{"formula": "the reaction SiH4* → SiH3* + H* on Si-terminated tetragonal MoSi2(112) precovered with 6.5 Br per nm²", "case": "1.24 nm² cell", "xc": "r2SCAN+rVV10//rev-vdW-DF2", "remark": "the same calculation in rev-vdW-DF2 missed its lab check on clean surfaces' barriers; the surface itself rearranges; the layer rearranges into a higher form than its reference, and a lower one may exist; the layer has a lower arrangement that the search missed", "reverse activation barrier from the separately adsorbed products [eV]": 0.60}
{"formula": "Ge(100)-(2×1):H with H–Ge–Ge–H dimers", "case": "surface Ge atom (bonded to H and 2 Ge, and to Ga of the adsorbate; 0.2 Å above the adsorbate-free surface's top heavy atom) beside reacted GaMe3 (split into C2H6Ga (on Ge) and CH3 (on Ge)), coverage 0.78 per nm²", "xc": "r2SCAN+rVV10", "remark": "other products may be lower", "bond length Ge-H [Å]": 1.56, "bond length Ge-Ge [Å]": 2.45, "bond length Ge-Ga (to the adsorbate) [Å]": 2.44}
{"formula": "cyclo[CCH2CH2CHCHCH2CH2CH] adsorbed on Rh (211) pre-dosed with 15.0 O per nm²", "case": "1.07 nm² cell", "xc": "optB88-vdW//rev-vdW-DF2", "remark": "the same calculation in rev-vdW-DF2 missed its lab check on clean surfaces; the surface itself rearranges; the search may have missed a lower arrangement of the layer", "formation energy (against CH4(g) and H2(g)) [eV]": 7.44, "change in adsorption energy from the clean surface (positive if weaker) [eV]": 1.54}
{"formula": "NbSi2", "sg": "P6222", "case": "free-standing 2.2 nm thick (0001) film, 10 atomic layers, 300 K, current along [11-20], by projection on atomic spheres", "xc": "r2SCAN meta-GGA", "share of the ballistic conductance (layer 7 from the top, Nb/Si) [%]": 6.2, "share of the ballistic conductance (layer 8 from the top, Nb/Si) [%]": 8.0, "share of the ballistic conductance (layer 9 from the top, Nb/Si) [%]": 7.3, "share of the ballistic conductance (layer 10 from the top, Nb/Si) [%]": 18.3}
{"formula": "coherently strained Al0.25Ga0.75N on GaN(0001)", "case": "Ga atom (bonded to 3 N at 1.87 Å; 2.4 Å from the defect's centre; 4.3 Å into the Al0.25Ga0.75N from the interface at the Ga face (0001) of GaN) at an N vacancy (charge +3; 3.5 Å into the Al0.25Ga0.75N from the interface at the Ga face (0001) of GaN) in a stack", "xc": "HSE06 hybrid DFT", "remark": "one small model of the interface; the alloy is an ordered stand-in", "intrinsic-atomic-orbital (IAO) charge of Ga (ground state) [e]": 0.89}
{"formula": "ScAl7N8", "sg": "Cm, no. 8", "case": "Al-site Ir, an ordered alloy, on the 2a site with 4 N neighbours at a mean 1.91 Å", "xc": "HSE06 hybrid DFT", "remark": "a charge may not be stable", "lowest stable charge [e]": -4}
{"formula": "hexagonal La2O3", "sg": "P-3m1", "case": "Si on La's site next to Y on La's site, charge 0, spin 1/2, about Cs symmetry, nucleus: Y with 7 O at 2.19 to 2.96 Å and 1 Si at 3.19 Å, part of the defect and with the most spin", "xc": "PBEsol on HSE06 geometries", "remark": "this charge is never the stable one; the isotropic part lacks core polarization", "isotropic ⁸⁹Y hyperfine coupling a [MHz]": -18.1, "axial ⁸⁹Y hyperfine coupling b (A∥ = a + 2b) [MHz]": -1.05}
{"formula": "TaN", "sg": "P-6m2, no. 187", "case": "Ta-site Au, rich limits set by the pure elements or spontaneous vacancies, ignoring other compounds", "xc": "r2SCAN meta-GGA", "remark": "not checked against measurements", "solution energy (Ta-rich, Au from bulk Au) [eV]": 5.97, "solution energy (N-rich, Au from bulk Au) [eV]": 3.32}